Computed values

DFT-r2SCAN run on Ti_Hf at the (011) twin boundary in monoclinic HfO2, substituting on the most compressed Hf site, charge 0, one solute atom per 1.13 nm² (remark: not checked against measurements) finished: segregation energy relative to a substitutional site in bulk HfO2 (negative = favorable segregation) = -0.13 eV